Task: estimate the DFT-PBEsol result for Al3Cu7Ru2 (P3m1, #156).
Answer: elastic constant C33 311.5 GPa, elastic constant C44 26.99 GPa and Poisson's ratio (Hill average) 0.387

Task: estimate the r²SCAN+rVV10 result for the As_S defect (site 2 of 2) in a sheet of Mo2S2SeTe (doped with 8.33% arsenic) (remark: doubtful).
Answer: work function 5.19 eV

Q: What does DFT-HSE06 give for the (11-20) surface of Li2ZrF6 (P-31m) (10.0 Å film)?
A: The mean distance to the nearest neighbour is 1.938 Å, the distance between the film's outermost nuclei is 8.889 Å and the shortest distance between two atoms is 1.892 Å.

Task: estimate the optB86b-vdW result for inverse Heusler AlCoFe2 (remark: doubtful: it includes the strain energy of another functional's geometry).
Answer: formation energy -0.27 eV/atom

Task: estimate the LAK result for PdPtAg7 (P-6).
Answer: density of states within about 0.4 eV of the Fermi level 0.291 states/eV per atom

Q: What does DFT-r2SCAN give for the Mn_V defect in FeVTi2 (P4/mmm, #123) (1 out of 8)?
A: The lattice constant a is 2.956 Å, the lattice constant c is 6.303 Å, the mean distance from the doped site to its 14 nearest neighbours is 2.829 Å and the change in volume per atom is -0.956 %.

Task: estimate the SevenNet-0 (machine-learned potential) result for Zr2ScN3 (P-3m1, #164) (remark: without LO-TO splitting).
Answer: highest zone-center phonon frequency 569 cm-1

Q: What does DFT-r2SCAN give for PuK2Cl6 (C2/m, #12)?
A: The net magnetic moment is 0.44 μB/atom.

Task: estimate the DFT-r2SCAN result for AlSc2Cu3SiSe8 (P-4, #81).
Answer: density 4.472 g/cm³, mean distance to the nearest neighbour 2.394 Å, lattice constant a 5.697 Å, lattice constant c 11.07 Å, mean distance from Sc to its 4 nearest neighbours 2.583 Å and mean distance from Al to its 4 nearest neighbours 2.401 Å

Q: What does MS2 give for a neutral La-on-Ca antisite in CaLaPTe (R3m) (28-atom cell, from the pure elements) (remark: doubtful: it includes the strain energy of another functional's geometry)?
A: The formation energy is -0.42 eV.

Q: What does mBEEF give for an atomically thin sheet of SbSe2?
A: The ionization energy is 5.46 eV.

Q: What does r²SCAN+D3(BJ)-ATM give for BaSrZrTaO6 (F-43m)?
A: The formation energy is -3.39 eV/atom.

Q: What does DFT-r2SCAN give for SnIr2Sc3 (P4/mmm, #123)?
A: The lattice constant a is 3.146 Å, the lattice constant c is 11.40 Å, the density is 9.390 g/cm³, the mean distance to the nearest neighbour is 2.836 Å and the mean distance from Ir to its 13 nearest neighbours is 2.946 Å.

Task: estimate the DFT-HSE06 result for Ca2Zn3Ge (Pmc21).
Answer: density of states within about 0.4 eV of the Fermi level 0.283 states/eV per atom

Q: What does DFT-HSE06 give for UBaO4 (Pbcm, #57)?
A: The calculated widest gap near the Fermi level is 4.051 eV and the calculated gap between filled and empty levels is 4.051 eV.

Task: estimate the r²SCAN+D3(BJ) result for VSrO3 (R-3m, #166) (remark: doubtful: the cells may be in different spin or electronic states, so their differences needn't come from the stated change).
Answer: density of states within about 0.4 eV of the Fermi level 0.347 states/eV per atom

Task: estimate the DFT-HSE06 result for a (101)-oriented slab of Pd3ScCa2 (ca. 10 Å thick, in the ordered crystal's own setting, outermost Ca sites occupied by Sr).
Answer: density of states within about 0.2 eV of the Fermi level 0.494 states/eV per atom

Q: What does PET-MAD-S 1.6 (machine-learned potential) give for Al8Ag8CaSr3 (I4mm, #107)?
A: The bulk modulus is 60 GPa.

Task: estimate the DFT-PBEsol result for a (100) slab of ZnCu2Au (I4/mmm, #139) (thickness t = 5.6 Å).
Answer: work function 4.67 eV

Q: What does HSEsol give for a (110)-oriented slab of InAg2Y (≈10-Å-thick layer)?
A: The work function is 3.88 eV.

Q: What does DFT-HSE06 give for a sheet of As2O3?
A: The lattice constant a is 4.656 Å, the lattice constant b is 8.302 Å and the height between the outermost atoms is 2.093 Å.

Q: What does DFT-HSE06 give for a (110) slab of Ag2MgBa3 (P4/mmm, #123) (thickness t = 5.7 Å)?
A: The calculated band gap is 0.00 eV.

Q: What does HSEsol give for a (100)-oriented slab of AlCu8 (approximately 8 Å thick, {110} in cubic notation, with cobalt replacing the outermost copper)?
A: The calculated band gap is 0.00 eV.

Q: What does DFT-r2SCAN give for the V_N^{0} defect (site 2 of 5) in AlGa7N5P3 (Pm, #6) (32-atom cell, chemical potentials of the pure elements)?
A: The formation energy is 1.92 eV.